DFT results

When gaseous Zr(tBu)(OMe)3 (name: (tert-butyl)trimethoxozirconium) is calculated with ωB97M-V//ωB97X-D3(BJ) (remark: the ion is at best metastable), the Zr 4d component of the MO hosting the attached electron after geometry relaxation of the anion is 60 %, the Zr 5s component of the MO hosting the attached electron after geometry relaxation of the anion is 25 %, the O 2p component of the MO hosting the attached electron after geometry relaxation of the anion is 4 %, the weight of the relaxed anion's excess-electron orbital outside the span of the occupied free-atom shells is 7 % and the excess-electron orbital RMS radius (optimised anion) is 2.1 angstrom.